First-principles data

Si6GeC5 [#5] | DFT-PBEsol | calculated density: 3.491 g/cm³ | mean nearest-neighbour distance: 1.841 Å | unit-cell parameter a: 4.524 Å | cell length b: 13.99 Å | lattice parameter c: 4.529 Å | cell angle beta (conventional cell): 91.54 deg
Sn3PtS3Se3Te2 [#6] | DFT-PBEsol | calculated density: 6.266 g/cm³ | mean nearest-neighbour distance: 2.598 Å | unit-cell parameter a: 6.139 Å | cell length b: 3.748 Å | lattice parameter c: 13.13 Å | cell angle beta (conventional cell): 90.67 deg
Ga3AlAs2N2 [#6] | DFT-PBEsol | calculated density: 5.316 g/cm³ | mean nearest-neighbour distance: 2.073 Å | unit-cell parameter a: 5.825 Å | cell length b: 3.577 Å | lattice parameter c: 6.206 Å | cell angle beta (conventional cell): 90.45 deg
Pb4SnTeS4 [#8] | DFT-PBEsol | calculated density: 7.466 g/cm³ | mean nearest-neighbour distance: 2.893 Å | unit-cell parameter a: 13.97 Å | cell length b: 4.228 Å | lattice parameter c: 10.39 Å | cell angle beta (conventional cell): 119.3 deg
Ge2SnN4 [#6] | DFT-PBEsol | calculated density: 5.581 g/cm³ | mean nearest-neighbour distance: 1.867 Å | unit-cell parameter a: 8.223 Å | cell length b: 3.192 Å | lattice parameter c: 8.249 Å | cell angle beta (conventional cell): 118.4 deg
BaGe3 [#166] | DFT (r2SCAN) | calculated density: 5.811 g/cm³ | mean nearest-neighbour distance: 2.869 Å | unit-cell parameter a: 6.822 Å | lattice parameter c: 22.67 Å | average bond length from Ge to its 12 closest atoms: 3.274 Å
Al2InGaSe4 [I222] | DFT (r2SCAN) | calculated density: 4.602 g/cm³ | mean nearest-neighbour distance: 2.576 Å | unit-cell parameter a: 6.165 Å | cell length b: 8.042 Å | lattice parameter c: 8.069 Å | average bond length from In to its 4 closest atoms: 3.233 Å
BaSrTiRuO6 [P4mm] | DFT-PBE | calculated density: 6.144 g/cm³ | mean nearest-neighbour distance: 2.139 Å | unit-cell parameter a: 3.976 Å | lattice parameter c: 8.034 Å | average bond length from Sr to its 12 closest atoms: 2.787 Å | average bond length from Ba to its 12 closest atoms: 2.856 Å
Na2TaNbO6 [R3m] | DFT-PBEsol | calculated density: 5.605 g/cm³ | unit-cell parameter a: 5.575 Å | lattice parameter c: 13.73 Å | average bond length from Na to its 12 closest atoms: 2.800 Å
AlInSe2 [P1] | r²SCAN+D3(BJ) | calculated density: 4.719 g/cm³ | mean nearest-neighbour distance: 2.485 Å | average bond length from In to its 4 closest atoms: 2.706 Å | average bond length from Al to its 4 closest atoms: 2.496 Å
TaNb2CN2 [#6] | DFT-PBE | calculated density: 9.559 g/cm³ | mean nearest-neighbour distance: 2.101 Å | unit-cell parameter a: 5.229 Å | cell length b: 2.929 Å | lattice parameter c: 5.301 Å | cell angle beta (conventional cell): 119.5 deg
SnSi2O6 [#5] | DFT-PBEsol | calculated density: 3.533 g/cm³ | mean nearest-neighbour distance: 1.662 Å | unit-cell parameter a: 9.198 Å | cell length b: 4.869 Å | lattice parameter c: 5.687 Å | cell angle beta (conventional cell): 90.69 deg
Pd4Ni2SnGe2 [#6] | DFT (r2SCAN) | calculated density: 10.11 g/cm³ | mean nearest-neighbour distance: 2.475 Å | unit-cell parameter a: 6.496 Å | cell length b: 3.568 Å | lattice parameter c: 6.523 Å | cell angle beta (conventional cell): 118.7 deg
ThIr3B2 [#191] | DFT (r2SCAN) | calculated density: 16.50 g/cm³ | mean nearest-neighbour distance: 2.406 Å | average bond length from Th to its 20 closest atoms: 3.176 Å
Co2AlGa [#123] | DFT-PBE | calculated density: 7.569 g/cm³ | mean nearest-neighbour distance: 2.482 Å | average bond length from Ga to its 8 closest atoms: 2.482 Å | average bond length from Al to its 8 closest atoms: 2.482 Å
IrPd [#123] | DFT-PBE | calculated density: 16.74 g/cm³ | mean nearest-neighbour distance: 2.751 Å | average bond length from Pd to its 12 closest atoms: 2.757 Å | average bond length from Ir to its 12 closest atoms: 2.757 Å
Si3Sn2Ge [#8] | DFT-PBEsol | calculated density: 4.383 g/cm³ | mean nearest-neighbour distance: 2.458 Å | unit-cell parameter a: 13.67 Å | cell length b: 4.128 Å | lattice parameter c: 11.70 Å | cell angle beta (conventional cell): 115.2 deg
K4NaCuSb2 [#166] | DFT-PBEsol | calculated density: 2.974 g/cm³ | mean nearest-neighbour distance: 3.120 Å | unit-cell parameter a: 5.842 Å | lattice parameter c: 27.57 Å | average bond length from K to its 7 closest atoms: 3.574 Å | average bond length from Na to its 7 closest atoms: 3.636 Å
Nb2Cd3Sb4 [#215] | DFT (r2SCAN) | calculated density: 6.378 g/cm³ | mean nearest-neighbour distance: 2.748 Å | unit-cell parameter a: 6.407 Å | average bond length from Sb to its 5 closest atoms: 2.791 Å
BaSr2TiSn2O9 [#164] | DFT-PBE | calculated density: 6.049 g/cm³ | mean nearest-neighbour distance: 2.179 Å | unit-cell parameter a: 5.765 Å | lattice parameter c: 7.076 Å | average bond length from Ti to its 6 closest atoms: 1.980 Å | average bond length from Sn to its 6 closest atoms: 2.070 Å
Be4Zn6Se3STe6 [#6] | DFT-PBE | calculated density: 5.029 g/cm³ | mean nearest-neighbour distance: 2.410 Å | unit-cell parameter a: 7.071 Å | cell length b: 4.096 Å | lattice parameter c: 16.84 Å | cell angle beta (conventional cell): 98.00 deg
Ga2AlInSb4 [#6] | DFT-PBE | calculated density: 5.038 g/cm³ | mean nearest-neighbour distance: 2.712 Å | average bond length from Al to its 4 closest atoms: 2.698 Å | average bond length from In to its 4 closest atoms: 2.832 Å
Li3Ca [#221] | DFT-PBEsol | calculated density: 0.950 g/cm³ | mean nearest-neighbour distance: 3.351 Å | unit-cell parameter a: 4.739 Å | average bond length from Ca to its 12 closest atoms: 3.351 Å | average bond length from Li to its 12 closest atoms: 3.351 Å
Ga6As2PSb3 [#157] | DFT-PBE | calculated density: 5.076 g/cm³ | mean nearest-neighbour distance: 2.503 Å | unit-cell parameter a: 7.258 Å | lattice parameter c: 6.916 Å | average bond length from As to its 4 closest atoms: 2.551 Å | average bond length from P to its 4 closest atoms: 2.449 Å